* WFeB (space group Pnma): r2SCAN average volume per atom 10.5 Å³/atom
* beryllium sulfide (111)A/chromium triiodide (0001) heterojunction, fit 2: r2SCAN+rVV10 with HSE06 band edges valence band offset (BeS relative to CrI₃) -0.131 eV, conduction band offset (BeS relative to CrI₃) 2.47 eV
* α-quartz-type GaAsO₄ (space group No. 152): r2SCAN bulk elastic modulus 38 GPa
* yttrium platinum antimonide (100)/potassium bromide (100) heterojunction: r2SCAN+rVV10 with HSE06 band edges valence band offset (YPtSb relative to KBr) 4.71 eV, conduction band offset (YPtSb relative to KBr) -0.161 eV
* FeAlSi (iron aluminum silicide) (space group No. 107): r2SCAN G 105 GPa, elastic modulus 259 GPa
* aluminum arsenide (110) covered by gold: r2SCAN with HSE06 band edges (remark: this method failed a lab check: a barrier's change between two contacts on one III–V crystal; this method failed a lab check: a barrier's change between two nitrides or other such compounds on Si or Ge) Schottky barrier height for electrons 1.10 eV, Schottky barrier height for holes 0.891 eV [experiment: Au on AlAs: Schottky barrier for electrons 1.2 eV (300 K, n-type, highest reported value), Schottky barrier for holes 0.96 eV (interface Fermi level above valence-band maximum)]
* rhombohedral trifluoride-type aluminum fluoride (01−12)–gold(111) interface: r2SCAN+rVV10 (remark: this method failed a lab check: a work of adhesion's change between two substrates) work of separation 0.290 J/m^2, work of adhesion (capped at twice the metal surface energy) 0.295 J/m^2, contact angle 139 deg
* sodium(110)/zinc pyrovanadate (111): r2SCAN+rVV10 with HSE06 band edges (remark: this method failed a lab check: a barrier's change between two metals on one substrate) Schottky barrier height for electrons 0.353 eV, Schottky barrier height for holes 3.10 eV
* iron palladium (001) grown on palladium(100): r2SCAN+rVV10 work of separation 5.77 J/m^2, minimum interfacial distance 2.61 Å, Φ(FePd) − Φ(Pd) -0.754 eV
* monolayer MoSSe (S side down)/gold(111): r2SCAN+rVV10 with HSE06 band edges (remark: this method failed a lab check: a barrier's change between two contacts, against spectra) Schottky barrier height for electrons 0.450 eV, Schottky barrier height for holes 1.50 eV
* silver(111)/ZnO₂H₂(001): r2SCAN+rVV10 with HSE06 band edges (remark: this method failed a lab check: a barrier's change between two metals on one substrate) Schottky barrier height for electrons 1.99 eV, Schottky barrier height for holes 2.93 eV
* ruthenium aluminide (110) grown on SrMg₂As₂(0001), fit 3: r2SCAN+rVV10 (remark: this method failed a lab check: work of separation) work of separation 1.61 J/m^2
* bismuth dioxide (100) grown on AlGaN₂(100) [wurtzite (11-20)]: r2SCAN+rVV10 work of separation 1.34 J/m^2, minimum interfacial distance 1.88 Å, interface dipole potential -1.67 eV
* sodium tetrafluoroaluminate (010)/indium phosphide (110) heterojunction: r2SCAN+rVV10 with HSE06 band edges valence band offset (NaAlF₄ relative to InP) -4.26 eV, conduction band offset (NaAlF₄ relative to InP) 3.65 eV
* strontium metaniobate (101) grown on tungsten diselenide (0001): r2SCAN+rVV10 work of separation 0.290 J/m^2, minimum interfacial distance 2.91 Å, interface dipole potential 0.345 eV
* Sc₆N₅ (scandium nitride) (space group No. 12): r2SCAN bulk elastic modulus 175 GPa
* monolayer tin diselenide/titanium(0001): r2SCAN+rVV10 (remark: the sheet didn't stay whole) unrelaxed work of adhesion 6.88 J/m^2, equilibrium interlayer distance d_eq 1.85 Å, contact work function 4.65 eV, ΔE_vac on adding the sheet 1.09 eV
* ZrCu₂Zn intermetallic (space group No. 225): r2SCAN bulk elastic modulus 137 GPa
* P-3m1 TiS2(0001) on F-43m CdTe(111)B: r2SCAN+rVV10 work of separation 0.325 J/m^2, minimum interfacial distance 2.61 Å, interface dipole potential 0.669 eV
* niobium monoboride (001)/tin selenide (100) (Pnma): r2SCAN+rVV10 with HSE06 band edges (remark: this method failed a lab check: a barrier's change between two metals on one substrate) Schottky barrier height for electrons 0.127 eV, Schottky barrier height for holes 0.856 eV
* cubic cadmium selenide (110)/potassium sulfide (110) heterojunction: r2SCAN+rVV10 with HSE06 band edges valence band offset (CdSe relative to K₂S) 0.496 eV, conduction band offset (CdSe relative to K₂S) -1.47 eV
* I-42m Cu2CdSiTe4(110) on R-3m RbHoSe2(10-14): r2SCAN+rVV10 work of separation 0.404 J/m^2, minimum interfacial distance 2.34 Å, interface dipole potential 0.928 eV
* Au(111) on HfO2(001) (baddeleyite structure): r2SCAN+rVV10 with HSE06 band edges Schottky barrier height for electrons 2.20 eV [experiment: Au on HfO2: Schottky barrier for electrons 3.7 eV (ALD film on (100) Si, internal photoemission)]
* I4/mmm Dy2O2Te(101) on R-3m RbLuO2(0001): r2SCAN+rVV10 work of separation 0.249 J/m^2, minimum interfacial distance 3.12 Å, interface dipole potential 0.439 eV